We ran RPBE//r2SCAN+rVV10 on the etch step (*O)2SiF2 + H(g) → (*O)SiHF2 + *O• (H• breaking the Si-O back bond, from the Si side) on (0001)-oriented α-quartz (SiO2) with surface fluorine at an areal density of 9.7 atoms/nm² (simulation box with 1.44 nm² in-plane area) (remark: r2SCAN+rVV10 missed its lab check on barriers; a lower path may exist; semilocal DFT tends to lower or remove radicals' barriers) and found that its activation energy E_a with respect to the adsorbed reactant state is 1.90 eV, its ΔE_TS vs. isolated reactants is 1.95 eV, its backward barrier is 0.23 eV and its overall reaction barrier, taken as the greatest climb from any state to one after it is 1.95 eV.